{"formula": "h-TiAl2", "xc": "DFT (PBE)", "density of states within about 0.2 eV of the Fermi energy [states/eV per atom]": 0.429}
{"formula": "monoclinic ordered In0.4Al0.6As", "sg": "Cm", "xc": "DFT (PBE)", "calculated maximum gap around the Fermi energy [eV]": 0.747, "calculated energy of the lowest unoccupied state relative to the highest occupied state [eV]": 0.747}
{"formula": "Al2B2N3P", "sg": "Cm", "xc": "DFT (PBE)", "V/N [A^3/atom]": 11.6}
{"formula": "monoclinic La4 O4 S3 Te1", "sg": "Cm", "xc": "MACE-MPA-0 (machine-learned potential)", "formation energy from the elements [eV/atom]": -2.69}
{"formula": "monoclinic ordered Ge0.5Si2.5N4", "sg": "Pm", "case": "neutral interstitial Ar, 28-atom cell", "xc": "HSE06@PBE", "calculated maximum gap around the Fermi energy [eV]": 5.486, "calculated energy of the lowest unoccupied state relative to the highest occupied state [eV]": 5.486}
{"formula": "orthorhombic Mo1 Ti1", "sg": "Cmmm", "case": "neutral Ti monovacancy, 32-atom cell", "xc": "DFT-LDA", "largest displacement of a host atom [Å]": 0.118}
{"formula": "Br3 F3 Sc2", "case": "2D form", "xc": "r²SCAN+rVV10", "remark": "doubtful", "electron affinity χ [eV]": 3.03}
{"formula": "SnSi3O8", "sg": "P2", "xc": "DFT (PBEsol)", "hole effective mass mh* harmonically averaged over directions [m_e]": 1.297, "modulus of rigidity (Hill average) [GPa]": 151.8, "VRH Young's modulus [GPa]": 384.0, "frequency of the highest optical mode at Γ in the computed cell [cm^-1]": 864.3, "Poisson's ratio (Voigt–Reuss–Hill average)": 0.265, "longitudinal sound velocity vl (polycrystalline) [km s⁻¹]": 9.501}
{"formula": "rock-salt SnAs", "sg": "Fm-3m", "xc": "SevenNet-0 (machine-learned potential)", "V/N [A^3/atom]": 24.7}
{"formula": "orthorhombic In1 N6 Sc4 Y1", "sg": "Cmmm", "case": "neutral N monovacancy (site 1 of 4), 24-atom cell, from the pure elements", "xc": "DFT (PBE)", "defect formation enthalpy ΔHf [eV]": 1.76}
{"formula": "orthorhombic Mo3 Re1 S8", "sg": "Pmm2", "case": "Cl at the S position (site 1 of 4), 12.5% Cl", "xc": "DFT (PBE)", "density of states within about 0.4 eV of the Fermi energy [states/eV per atom]": 0.436}
{"formula": "NiSi2", "sg": "Fm-3m", "case": "(110) surface, 7.6 Å film", "xc": "DFT (PBEsol)", "density of states within about 0.2 eV of the Fermi energy [states/eV per atom]": 0.266}
{"formula": "monoclinic Bi1 Sb3 Te6", "sg": "Pm", "case": "2D form, 2 layers", "xc": "PBE+D3(BJ)", "electron affinity χ [eV]": 4.30}
{"formula": "trigonal C2 Si1(11-20)", "sg": "P3m1", "case": "5.9 Å film", "xc": "HSE03", "valence band maximum below the vacuum level [eV]": 5.36}
{"formula": "tetragonal Cu1 Ga1 I4", "sg": "I-4", "case": "Sn at the Ga position, 1 in 5", "xc": "DFT (PBEsol)", "M_tot per cell [μ_B]": 1, "largest on-site spin moment [μ_B]": 0.150}
{"formula": "tetragonal Br1 Cs3 I2", "sg": "P4/mmm", "xc": "HSE06@PBE", "calculated band-gap energy [eV]": 4.88}
{"formula": "cubic ordered Al0.75Ga0.25N", "sg": "P-43m", "xc": "DFT (PBEsol)", "energy relative to the composition-weighted average of GaN and AlN in their F-43m forms [meV atom⁻¹]": 0.693}
{"formula": "tetragonal Ge1 La1 Pt1(110)", "sg": "I4_1md", "case": "4.5 Å film", "xc": "r²SCAN+SOC", "remark": "doubtful: it includes the strain energy of another functional's geometry", "surface energy [J/m²]": 1.10}
{"formula": "tetragonal ZnCl2 (zinc chloride)", "sg": "I-42d", "case": "(110) face, 9.7 Å film", "xc": "PET-OMat-S (machine-learned potential)", "surface energy [J/m²]": 0.21}
{"formula": "CdMg2ZnO4", "sg": "Pm", "xc": "DFT (PBEsol)", "calculated maximum gap around the Fermi energy [eV]": 1.411, "calculated energy of the lowest unoccupied state relative to the highest occupied state [eV]": 1.411}
{"formula": "rhombohedral Li2 Si1", "sg": "R-3m", "xc": "DFT (PBEsol)", "a-axis length [Å]": 4.332, "lattice parameter c [Å]": 18.43, "mass per unit volume [g/cm^3]": 1.396, "average nearest-neighbor distance ⟨dNN⟩ [Å]": 2.509, "shortest interatomic distance [Å]": 2.278, "measured": "Li2 Si1 (C2/m): density 1.364 g/cm³"}
{"formula": "orthorhombic ordered Sr0.5Ca1.5ZnN2", "sg": "Amm2", "xc": "MACE-MPA-0 (machine-learned potential)", "V/N [A^3/atom]": 17.1}
{"formula": "rhombohedral C1 Hf1 Ti1", "sg": "R3m", "xc": "DFT (PBEsol)", "a-axis length [Å]": 3.170, "lattice parameter c [Å]": 14.90, "mass per unit volume [g/cm^3]": 9.155, "average nearest-neighbor distance ⟨dNN⟩ [Å]": 2.159, "shortest interatomic distance [Å]": 2.109}
{"formula": "B20 MnSi", "sg": "P213", "xc": "DFT (PBE)", "density of states within about 0.2 eV of the Fermi energy [states/eV per atom]": 0.610, "near-EF spin polarization [%]": -54.07, "largest on-site spin moment [μ_B]": 1.039, "measured": "ordered moment 0.4 μB (B20, for Mn, approximate, low-temperature helical phase)"}